clean Rh(111), surface Rh atom (bonded to 2 H and 9 Rh; 0.1 Å above the adsorbate-free surface's top heavy atom; one of 2 alike) beside reacted Si2H6 (split into H2Si2 (on Rh) and 4 × H (on Rh)), coverage = 1.01/nm2
functional: r2SCAN on r2SCAN+rVV10 geometries
remark: other products may be lower
Bader charge of Rh (ground state): 0.04 e
Bader charge of Rh (with the core hole, counting its charge): -0.09 e